Computed values

| Compound | Space group | Method | Bulk elastic modulus [GPa] |
|---|---|---|---|
| PdAg₂Br₆ | No. 162 | PBEsol | 54 |